DFT results

Q: What does r²SCAN give for CaRhGeSi₂ [I4mm]?
A: The average QTAIM atomic volume of Ca is 13.3 Å3, the average QTAIM atomic volume of Rh is 22.9 Å3, the average QTAIM atomic volume of Ge is 20.9 Å3 and the average QTAIM atomic volume of Si is 15.9 Å3.

Q: What does r²SCAN+rVV10 shifted to the HSE06 gap give for HgN₃ [P2₁/c]?
A: The direct absorption onset at α = 1 μm⁻¹ is 3.22 eV, the calculated absorption onset energy minus bandgap is 0.10 eV, the direct absorption onset at α = 10 μm⁻¹ is 3.55 eV, the 589 nm absorption coefficient due to k-conserving transitions is 0.00 per μm and the ideal solar cell efficiency for a 0.5 μm thick absorber with direct absorption only is 2.6 %.

Q: What does r²SCAN give for Sr₂AuGe [P2₁/m]?
A: The g(E_F) is 0.54 per eV per atom.

Task: estimate the r²SCAN result for Ca₂Pd₂Ge₃ [Cmcm].
Answer: λ at the reflectance dip 500 nm and R at the reflectance dip 41 %